Simulation summary

| formula | space group | functional | formation energy [eV/atom] |
|---|---|---|---|
| BaAgP3O9 | P212121 | r2SCAN+rVV10 | -2.4 |